r2SCAN predicts that LiCd$_2$InSe$_4$ (Cm) (temperature: 300, carriers: holes, doping: 19) has a μ$_h$ (AMSET, 300 K, second-best axis) of 11 cm²/Vs, a fraction of hole scattering due to polar phonons in the pure crystal at 300 K of 96 %, an intrinsic hole–polar-phonon scattering rate at 300 K of 127.5 per ps, an AMSET carrier mobility at a p-type doping level of 10¹⁹ cm⁻³ and T = 300 K of 22 cm²/Vs, an AMSET electrical conductivity at 300 K for a hole concentration of 10¹⁹ cm⁻³ of 35 S/cm and a p-type PF_max (AMSET, best axis, 300 K) of 18.9 μW/(cm K²).